DFT results

HSE06 run on monoclinic Cu2B2SeS3 (space group C2, monoclinic), temperature: 300 finished: largest eigenvalue of the κ_l tensor at 300 K (HSE06 + BTE) = 8.82 W/m-K, direction-averaged LTC in the isotopically pure limit at 300 K (phonon BTE at the HSE06 level) = 8.27 W/m-K, τ_4ph⁻¹/τ_tot⁻¹ for heat-carrying phonons at T = 300 K (HSE06, Boltzmann equation) = 8.0 %, MFP below which phonons contribute 50% of κ_lat at 300 K (HSE06, BTE) = 179.8 nm, lattice thermal conductivity along the a axis at 300 K from the Boltzmann transport equation with HSE06 = 8.82 W/m-K, BTE-calculated LTC along the b axis at 300 K using HSE06 = 7.03 W/m-K
HSE06 run on trigonal SrBi2O6 (space group P-31m, trigonal) finished: largest eigenvalue of the κ_l tensor at 300 K (HSE06 + BTE) = 7.65 W/m-K
HSE06 run on cubic ZrVF6 (space group Fm-3m, cubic), temperature: 300 (remark: without scattering by spins) finished: largest eigenvalue of the κ_l tensor at 300 K (HSE06 + BTE) = 4.91 W/m-K, direction-averaged LTC in the isotopically pure limit at 300 K (phonon BTE at the HSE06 level) = 4.91 W/m-K, lattice thermal conductivity along the a axis at 300 K from the Boltzmann transport equation with HSE06 = 4.91 W/m-K, BTE-calculated LTC along the b axis at 300 K using HSE06 = 4.91 W/m-K, HSE06 lattice thermal conductivity κ_lat in the c direction at 300 K from the phonon Boltzmann equation = 4.91 W/m-K
HSE06 run on monoclinic HfSbTe (space group C2/m, monoclinic), temperature: 300 (remark: without scattering by electrons, k-mesh untested; metallic, and in good metals electrons carry most of the heat; the lattice part leaves out scattering by electrons, so may be too high) finished: largest eigenvalue of the κ_l tensor at 300 K (HSE06 + BTE) = 10.04 W/m-K, direction-averaged LTC in the isotopically pure limit at 300 K (phonon BTE at the HSE06 level) = 9.42 W/m-K, lattice thermal conductivity along the a axis at 300 K from the Boltzmann transport equation with HSE06 = 7.85 W/m-K, BTE-calculated LTC along the b axis at 300 K using HSE06 = 9.41 W/m-K, HSE06 lattice thermal conductivity κ_lat in the c direction at 300 K from the phonon Boltzmann equation = 9.14 W/m-K
HSE06 run on Cd5Te4S (space group R3m) finished: largest eigenvalue of the κ_l tensor at 300 K (HSE06 + BTE) = 4.03 W/m-K, HSE06 isotope effect P = κ_pure/κ_nat − 1 on the lattice thermal conductivity at 300 K = 1.01 %
HSE06 run on wurtsalt ZnZrN2 finished: largest eigenvalue of the κ_l tensor at 300 K (HSE06 + BTE) = 9.47 W/m-K, HSE06 isotope effect P = κ_pure/κ_nat − 1 on the lattice thermal conductivity at 300 K = 2.41 %
HSE06 run on triclinic CuZn3InS5 (space group P1, triclinic) finished: largest eigenvalue of the κ_l tensor at 300 K (HSE06 + BTE) = 12.60 W/m-K
HSE06 run on orthorhombic Mg3ZnO4 (space group Pmn21, orthorhombic) finished: largest eigenvalue of the κ_l tensor at 300 K (HSE06 + BTE) = 36.22 W/m-K, HSE06 isotope effect P = κ_pure/κ_nat − 1 on the lattice thermal conductivity at 300 K = 7.0 %
HSE06 run on tetragonal MgHgTe2 (space group I-42d, tetragonal), temperature: 300 finished: largest eigenvalue of the κ_l tensor at 300 K (HSE06 + BTE) = 1.20 W/m-K, direction-averaged LTC in the isotopically pure limit at 300 K (phonon BTE at the HSE06 level) = 1.18 W/m-K, τ_4ph⁻¹/τ_tot⁻¹ for heat-carrying phonons at T = 300 K (HSE06, Boltzmann equation) = 25.6 %, MFP below which phonons contribute 50% of κ_lat at 300 K (HSE06, BTE) = 91.1 nm, lattice thermal conductivity along the a axis at 300 K from the Boltzmann transport equation with HSE06 = 1.15 W/m-K, BTE-calculated LTC along the b axis at 300 K using HSE06 = 1.15 W/m-K
HSE06 run on tetragonal Ga4GeSb2Te (space group I-42m, tetragonal) finished: largest eigenvalue of the κ_l tensor at 300 K (HSE06 + BTE) = 13.48 W/m-K
HSE06 run on ilmenite-type ZnTiO3 (space group R-3, rhombohedral), temperature: 300 finished: largest eigenvalue of the κ_l tensor at 300 K (HSE06 + BTE) = 5.99 W/m-K, direction-averaged LTC in the isotopically pure limit at 300 K (phonon BTE at the HSE06 level) = 5.58 W/m-K, τ_4ph⁻¹/τ_tot⁻¹ for heat-carrying phonons at T = 300 K (HSE06, Boltzmann equation) = 14.4 %, MFP below which phonons contribute 50% of κ_lat at 300 K (HSE06, BTE) = 29.0 nm, lattice thermal conductivity along the a axis at 300 K from the Boltzmann transport equation with HSE06 = 5.99 W/m-K, BTE-calculated LTC along the b axis at 300 K using HSE06 = 5.99 W/m-K
HSE06 run on rhombohedral CdAl4As4Se (space group R3m, rhombohedral), temperature: 300, grain: 1 finished: largest eigenvalue of the κ_l tensor at 300 K (HSE06 + BTE) = 21.88 W/m-K, direction-averaged LTC in the isotopically pure limit at 300 K (phonon BTE at the HSE06 level) = 16.67 W/m-K, τ_4ph⁻¹/τ_tot⁻¹ for heat-carrying phonons at T = 300 K (HSE06, Boltzmann equation) = 14.5 %, MFP below which phonons contribute 50% of κ_lat at 300 K (HSE06, BTE) = 80.0 nm, lattice thermal conductivity along the a axis at 300 K from the Boltzmann transport equation with HSE06 = 21.88 W/m-K, BTE-calculated LTC along the b axis at 300 K using HSE06 = 21.88 W/m-K
HSE06 run on triclinic Ca4TiN4 (space group P-1, triclinic) finished: largest eigenvalue of the κ_l tensor at 300 K (HSE06 + BTE) = 5.49 W/m-K
HSE06 run on orthorhombic BaGe2O5 (space group Cmce, orthorhombic), temperature: 300 finished: largest eigenvalue of the κ_l tensor at 300 K (HSE06 + BTE) = 5.67 W/m-K, direction-averaged LTC in the isotopically pure limit at 300 K (phonon BTE at the HSE06 level) = 4.12 W/m-K, τ_4ph⁻¹/τ_tot⁻¹ for heat-carrying phonons at T = 300 K (HSE06, Boltzmann equation) = 6.7 %, MFP below which phonons contribute 50% of κ_lat at 300 K (HSE06, BTE) = 29.6 nm, lattice thermal conductivity along the a axis at 300 K from the Boltzmann transport equation with HSE06 = 5.67 W/m-K, BTE-calculated LTC along the b axis at 300 K using HSE06 = 4.56 W/m-K
HSE06 run on Na4IrO4 (space group I4/m), temperature: 300 (remark: without scattering by spins) finished: largest eigenvalue of the κ_l tensor at 300 K (HSE06 + BTE) = 4.25 W/m-K, direction-averaged LTC in the isotopically pure limit at 300 K (phonon BTE at the HSE06 level) = 4.08 W/m-K, lattice thermal conductivity along the a axis at 300 K from the Boltzmann transport equation with HSE06 = 4.25 W/m-K, BTE-calculated LTC along the b axis at 300 K using HSE06 = 4.25 W/m-K, HSE06 lattice thermal conductivity κ_lat in the c direction at 300 K from the phonon Boltzmann equation = 3.71 W/m-K
HSE06 run on YTa3O9 (space group P21/m), temperature: 300 finished: largest eigenvalue of the κ_l tensor at 300 K (HSE06 + BTE) = 7.43 W/m-K, direction-averaged LTC in the isotopically pure limit at 300 K (phonon BTE at the HSE06 level) = 5.26 W/m-K, τ_4ph⁻¹/τ_tot⁻¹ for heat-carrying phonons at T = 300 K (HSE06, Boltzmann equation) = 5.6 %, MFP below which phonons contribute 50% of κ_lat at 300 K (HSE06, BTE) = 18.3 nm, lattice thermal conductivity along the a axis at 300 K from the Boltzmann transport equation with HSE06 = 4.11 W/m-K, BTE-calculated LTC along the b axis at 300 K using HSE06 = 7.43 W/m-K